Computed values

crystal; symmetry; system; functional; remark; result; experiment
Nb4N3; R-3m; -; PET-MAD-S 1.6 (machine-learned potential); -; "shear modulus (Hill average) 72.99 GPa; Young's modulus (Hill average) 193.1 GPa; elastic constant C11 268.1 GPa; elastic constant C12 79.41 GPa; elastic constant C13 209.1 GPa; elastic constant C33 318.5 GPa"; -
CuAg7; Fm-3m; -; HSE06 hybrid DFT; -; density of states within about 0.2 eV of the Fermi level 0.258 states/eV per atom; -
TiCaH4; R-3m; -; HISS; -; volume 9 Å³ per atom; -
HfNa2F6; P-31m; -; PET-MAD-S 1.6 (machine-learned potential); -; "elastic constant C44 40.96 GPa; Poisson's ratio (Hill average) 0.280; longitudinal speed of sound in a polycrystal 4.243 km/s; transverse speed of sound in a polycrystal 2.344 km/s; elastic Debye temperature 325.4 K"; -
B-Ta2O5; -; -; evGW0@r2SCAN; -; computed band gap 4.9 eV; Ta2O5 (phase not stated): band gap = 3.9 eV
Zr4MoHfN6; Pm; -; HSE06 hybrid DFT; -; volume 11 Å³ per atom; -
ScCsH2P2O8; P2_1/c; +4.5% uniaxial deformation along [100], cell otherwise fixed; r2SCAN meta-GGA; without LO-TO splitting; highest zone-center phonon frequency 3666 cm⁻¹; -
Zn2LaGeP; Cmcm; -; MACE-MPA-0 (machine-learned potential); -; "shear modulus (Hill average) 25.89 GPa; Young's modulus (Hill average) 68.64 GPa; Poisson's ratio (Hill average) 0.326; longitudinal speed of sound in a polycrystal 4.099 km/s; transverse speed of sound in a polycrystal 2.084 km/s; elastic Debye temperature 252.8 K"; -
Lu2Ge2O5; P-3m1; -; DFT (PBEsol); doubtful: it includes the strain energy of another functional's geometry; formation energy -2.2 eV per atom; -
Ti2RuBi3O9; C2/m; -; BLYP; -; computed band gap 0.0 eV; -
TeO2H2; P4/mmm; -; r2SCAN+D3(BJ); doubtful: two programs disagree under rev-vdW-DF2; lattice constant c 6.738 Å; -
Cr2MoTiN4; Pmm2; at 4.5 GPa; PBEsol+DMFT; -; "largest lasting moment of a d shell in the paramagnet 2.690 μB; largest instantaneous moment of a d shell 2.950 μB"; -
Au8Fe2Nb; C2/m; -; PET-OMat-S (machine-learned potential); -; bulk modulus 139 GPa; -
Sc6TeO12; R-3; at 8 GPa; PBE0; -; "computed smallest direct gap 6.516 eV; median energy of the optical transitions 11.08 eV"; -
BiMn2Na3O6; C2; +2.25% isotropic strain within the (001) plane; HSE06 hybrid DFT; -; "computed smallest direct gap 2.408 eV; largest spin moment on one atom 3.769 μB"; -
C10H6Al2F4N4; C2/m; -; rVV10; -; volume 12 Å³ per atom; -
C42H24N16Se2; P-1; -; rVV10; -; volume 11 Å³ per atom; -
CrAgLiO4; I-4; under uniaxial strain of +2.4% in the [001] direction; evGW@r2SCAN; -; "onset of strong absorption (10 per μm) 5.687 eV; reflectance at 589 nm 9.546 %; refractive index at 589 nm 1.894; extinction coefficient at 589 nm 0.000; refractive index at 193 nm 1.874; extinction coefficient at 193 nm 1.492"; -
Al8Ga2P4Sb5As; C2; -1% isotropic strain within the (001) plane; HSE06 hybrid DFT; -; volume 25 Å³ per atom; -
Sn2HgLu; P4/nmm; keeping the LuGaSn2 lattice; r2SCAN+rVV10+SOC; doubtful; density of states within about 0.2 eV of the Fermi level 0.369 states/eV per atom; -
NiPt2Ta; I-4m2; -; MACE-MPA-0 (machine-learned potential); -; elastic Debye temperature 328.7 K; -
ecandrewsite (TiZnO3); -; -; DFT (PBEsol); -; formation energy -2.5 eV per atom; formation enthalpy = -309.1 kcal/mol (298 K)
Ni5Ba6O15; R32; -; AK13; -; largest spin moment on one atom 1.608 μB; -
Al5AgCu4; P4/mmm; under uniaxial strain of -1.2% in the [110] direction; r2SCAN meta-GGA; -; volume 14 Å³ per atom; -
Ru2TaZr; P4/mmm; -; PET-OMat-S (machine-learned potential); -; volume 17 Å³ per atom; -
Mo2Ta2S5Te3; P3m1; -; rVV10; -; formation energy -0.7 eV per atom; -
Al3NiPt2Hf3; P-62m; under uniaxial strain of +1.6% in the [0001] direction; MS2; -; density of states within about 0.2 eV of the Fermi level 0.369 states/eV per atom; -
Si2S3Se; Fmm2; at 12 GPa; HSEsol; -; computed band gap 0.0 eV; -
SiGe; P3m1; -; DFT-LDA; -; computed smallest direct gap 0.582 eV; -
CO2; P2_1/c; -; DFT (PBEsol); -; "density 2.865 g/cm³; mean distance to the nearest neighbour 1.378 Å; lattice constant a 11.07 Å; lattice constant b 4.048 Å; lattice constant c 14.03 Å; β of the conventional cell 103.1 °"; CO2 (solid, Pa-3): density = 1.53 g/cm³ (solid)
Na2Zn2GeSn; P-6m2; -; HSE06 hybrid DFT; doubtful; density of states within about 0.2 eV of the Fermi level 0.187 states/eV per atom; -
Co5CrTi6; Cmmm; -; DFT (PBEsol); -; "density of states within about 0.4 eV of the Fermi level 0.934 states/eV per atom; spin polarisation near the Fermi level 12.90 %; shear modulus (Hill average) 64.75 GPa; Young's modulus (Hill average) 173.8 GPa; largest spin moment on one atom 0.520 μB; Poisson's ratio (Hill average) 0.342"; -